Calculated properties

PET-OMat-S (machine-learned potential) run on ScNbRuIn (space group P4mm, No. 99), +1.6% strain applied along the [100] axis finished: volume per atom = 19.1 A^3/atom
PBEsol+DMFT run on TaNb2WSe8 (space group P-6m2, No. 187) finished: maximum dynamically screened moment of a d shell in the paramagnetic state = 0.266 μB, largest equal-time local magnetic moment of any d shell = 1.712 μB, quasiparticle mass enhancement = 1.119
HSE06+D3 run on C7H5As (space group Pc, No. 7) finished: volume per atom = 13.0 A^3/atom
SOGGA run on Sn3Bi2Se6 (space group P-31m, No. 162) finished: density of electronic states g(E) within roughly 0.4 eV on either side of the Fermi level = 0.143 states/eV per atom
hybrid DFT (HSE06) run on W3SiC (space group Cmcm, No. 63) (remark: doubtful: it includes the strain energy of another functional's geometry) finished: formation energy per atom = 0.04 eV/atom
hybrid DFT (HSE06) run on Sb3AsSeS2 (space group Cm) finished: computed band gap = 0.00 eV
hybrid DFT (HSE06) run on CuInSi2O6 (space group R3), +1% biaxial strain in the (0001) plane finished: me* = 0.36 mₑ
DFT (r2SCAN) run on Ti3NbCu2 (space group P4/mmm, No. 123), (100) biaxial strain, ε∥ = +2.4%, ε⊥ = 0 finished: computed band gap = 0.00 eV
HLE16 run on C18H16O4S2 (space group P21/c), at 2 GPa (remark: doubtful) finished: direction-averaged hole mass mh (harmonic mean) = 4.736 mₑ
hybrid DFT (HSE06) run on Ti2Te (space group C2/m, No. 12) finished: computed band gap = 0.00 eV
hybrid DFT (HSE06) run on Na2PtS2 (space group Immm, No. 71), +1.6% strain along [010], no Poisson relaxation finished: average nearest-neighbour interatomic distance = 2.608 Å, minimum distance from Pt to its nearest neighbors = 2.351 Å, longest Pt bond length in the first coordination shell = 2.351 Å
DFT (r2SCAN) run on Hf2LiNi3Al2 (space group P3m1, No. 156) finished: density of electronic states g(E) within roughly 0.2 eV on either side of the Fermi level = 0.550 states/eV per atom
r²SCAN0 run on MgSnS3 (space group C2/c, No. 15) finished: computed band gap = 3.04 eV
r²SCAN+D4 run on C16H28CuN2O2 (space group C2/c, No. 15), (100) biaxial strain, ε∥ = -2.25%, ε⊥ = 0 finished: maximum site-projected spin moment = 0.614 μB
DFT (PBEsol) run on Na4TeO5 (space group I4), +1% biaxial strain in the (110) plane finished: strain energy per atom = 0.765 meV atom⁻¹, ⟨σ∥⟩ (tension positive) = 0.921 GPa
DFT (r2SCAN) run on Ti4CoCu8Al3 (space group P4/mmm, No. 123), biaxially strained by +0.8% in the (001) plane (remark: doubtful) finished: volume per atom = 13.4 A^3/atom
WC run on Mo3PtB4 (space group Pmmm, No. 47), +1% strain applied along the [100] axis finished: density of electronic states g(E) within roughly 0.2 eV on either side of the Fermi level = 0.488 states/eV per atom
PET-OMat-S (machine-learned potential) run on MoNi5Al4 (space group P4/mmm, No. 123), biaxially strained by +1% in the (001) plane finished: volume per atom = 12.3 A^3/atom
hybrid DFT (HSE06) run on W2Ru5Ni (space group Amm2, No. 38) finished: formation energy per atom = -0.09 eV/atom
r²SCAN+D3(BJ) run on C4Te6 (space group P2_1/c, No. 14) finished: computed smallest valence-to-conduction band gap at the same k-point = 0.574 eV
SCAN run on Cs6TaNbTe8 (space group P-43m) finished: me* = 0.91 mₑ
BEEF-vdW run on Ti3NbSe8 (space group P-3m1) finished: density of electronic states g(E) within roughly 0.4 eV on either side of the Fermi level = 0.437 states/eV per atom
EV93 run on BaAg2VTeS2Se (space group P1, No. 1), lattice fixed to that of BaAg2HfTeS2Se finished: computed band gap = 0.00 eV
DFT (r2SCAN) run on ordered Sn1.5Si1.5N4 (space group C2, No. 5) finished: computed band gap = 1.75 eV
DFT (PBEsol) run on URhSn5 (space group P4/mmm, No. 123) finished: magnetization M = 0.33 μ_B/atom
WC run on CsCl-type CoSi (space group Pm-3m, No. 221), biaxially strained by -3% in the (001) plane (remark: doubtful) finished: strain energy per atom = -5.048 meV atom⁻¹
DD-r²SCANH run on Ag7Zr6F31 (space group R-3), -1% uniaxial strain along [11-20] finished: computed smallest valence-to-conduction band gap at the same k-point = 6.756 eV
HSE06+D3(BJ) run on ZnI2 (space group R-3m) finished: computed band gap = 2.75 eV [measured: ZnI2 (I41/acd): band gap = 4.75 eV]
r²SCAN+D3(BJ) run on PtN2O2 (space group R-3m, No. 166) finished: lattice parameter along the a axis = 3.145 Å, mass per unit volume = 6.299 g/cm³, average nearest-neighbour interatomic distance = 1.665 Å, minimum distance from Pt to its nearest neighbors = 2.038 Å, longest Pt bond length in the first coordination shell = 2.038 Å
hybrid DFT (HSE06) run on NiAg2Mn2O6 (space group R3, No. 146), P = 4 GPa finished: magnetization M = 0.18 μ_B/atom
DFT (r2SCAN) run on Ti2PtNi (space group P2_1/m, No. 11) finished: density of electronic states g(E) within roughly 0.2 eV on either side of the Fermi level = 0.877 states/eV per atom
r²SCAN+D3(BJ) run on AgC6F5 (space group Cmcm, No. 63), strained +3.38% in shear between [001] and [100] finished: direction-averaged hole mass mh (harmonic mean) = 0.962 mₑ, strain energy per atom = 0.182 meV atom⁻¹, tangential stress = 0.130 GPa